Calculated properties

PET-OMat-S (machine-learned potential) gives Al2SbAs (space group #123) (remark: doubtful: the cell and its end members may not have kept one structure) an energy of mixing from AlAs and AlSb in the Fm-3m structure of 60.59 meV/atom.